Computed values

Calculations on Ga4Pt3IrY2 in P-4m2 with r2SCAN yield a free-carrier plasma energy without interband screening of 4.49 eV, a minimum unscreened plasma energy over polarizations of 3.81 eV, a lowest-energy plasmon of 14.50 eV, a −ε1/ε2 at 633 nm of 0.14, a percentage of solar radiation absorbed by an opaque slab of 40 % and a VLT (10 nm film) of 30 %.

With r2SCAN+rVV10, we obtain for Bi3Sr2Ba3 in P6_3/mcm an average atomic basin volume of barium from Bader analysis of 34.5 Å³, an average atomic basin volume of strontium from Bader analysis of 23.1 Å³ and an average atomic basin volume of bismuth from Bader analysis of 57.6 Å³.